Calculations on the reaction Ru(chd)(CO)3 → Ru(chd)(CO)2* + CO (Ru(chd)(CO)3 = tricarbonyl(1,3-cyclohexadiene)ruthenium) at a full inhibitor layer of bis(dimethylamino)dimethylsilane (bound by SiMe2(NMe2)2 + H* → SiC4H12N* + C2H7N; 0.7 per nm²) on methylated amorphous SiO2 with 2.8 Si-CH3/nm² and 1.4 OH/nm² (model of SiOCH) (1.45 nm² of surface per supercell) with r2SCAN+rVV10 (remark: not checked against measurements; a spectator ligand has slipped on or left its metal; from a constrained structure, not a true saddle; one patch of a glass that a learned potential made; the constraint may raise the top; the slab may have a lower form; the true top may be higher) yield an apparent activation energy relative to the separated reactants of 1.75 eV, a ΔE‡ (from the adsorbed state) of 2.38 eV and a ΔE‡ shift of the TS level by the inhibitor (inhibited − uninhibited, best site on each) of 0.83 eV.